Cu₄AlGaS₆ (space group Cm, monoclinic), biaxially strained by +2.4% in the (001) plane, cell otherwise fixed | MS-B86bl | DOS near EF (about ±0.4 eV): 0.559 states/eV per atom
Sc₂GaP (space group Cmcm, orthorhombic), (001) in-plane biaxial strain of -0.5% | DFT (r2SCAN) | cell parameter a: 3.838 Å | cell length b: 20.93 Å | c: 3.853 Å | volumetric mass density: 4.091 g/cm^3 | nearest-neighbor distance averaged over all atoms: 2.545 Å | minimum first-shell coordination distance d_min of Ga: 2.524 Å
Nb5Ag (space group Cmmm), -3% uniaxial strain along [100] | DFT-PBEsol | DOS near EF (about ±0.2 eV): 0.982 states/eV per atom | elastic strain energy: 7.591 meV/atom | longitudinal stress in uniaxial tension (+) or compression (−): -4.773 GPa
Ba2GeSiN4 (space group I-4) | DFT-PBEsol | elastic constant C13: 100.7 GPa | elastic constant C33: 131.1 GPa | elastic constant C44: 62.21 GPa | isotropic Poisson ratio (VRH): 0.322 | aggregate compressional wave velocity VP: 5.691 km s⁻¹ | vt (polycrystal): 2.919 km s⁻¹
WMo₂Se₂Te₄ (space group P3m1, trigonal), (0001) in-plane biaxial strain of -1% | SCAN+rVV10 | average in-plane stress (tensile positive): -1.839 GPa
Hf2TiCN2 (space group I4/mmm) | DFT-PBEsol | DOS near EF (about ±0.2 eV): 0.263 states/eV per atom | intraband plasma frequency ωp (isotropic average): 6.267 eV | unscreened plasma energy in the basal plane: 7.176 eV | Drude plasma energy ħω_p along the c axis: 3.850 eV | ρ × λ (directional average): 10.05 10⁻¹⁶ Ω m² | ρ0λ within the basal plane: 7.957 10⁻¹⁶ Ω m²
Cu2HgSiS4 (space group Pc) | DFT-PBEsol | formation enthalpy: -0.44 eV/atom
YCo2Ge2 (space group I4/mmm) | DFT-PBEsol | lowest ω_opt(Γ) (< 0 if imaginary): 145.0 cm⁻¹
CsNaO (space group P4/nmm, tetragonal) | hybrid DFT (HSE06) | V/N: 22.4 Å³ per atom
CrMn₂Ni (space group P4/mmm, tetragonal), -0.75% axial strain in the [100] direction | DFT (r2SCAN) (remark: doubtful) | V/N: 13.1 Å³ per atom
WIrTiAl (space group F4̄3m, cubic) | r2SCAN+SOC | net magnetic moment μ: 0.42 μB per atom
B4P2AsSb (space group R3m) | DFT-PBEsol | V/N: 13.5 Å³ per atom